[hybrid DFT (HSE06)] wurtzite GaN (P6_3mc, hexagonal), gallium-site niobium, charge +1, spin 1/2, about C1 symmetry, nucleus: Ga with 4 N at 1.93 to 1.98 Å, 3.16 Å from the atom with the most spin (remark: the isotropic part lacks core polarization): ⁶⁹Ga A-tensor eigenvalue of least magnitude = 75.9 MHz, middle principal value of A(⁶⁹Ga) by magnitude = 76.5 MHz, ⁶⁹Ga A-tensor eigenvalue of largest magnitude = 84.6 MHz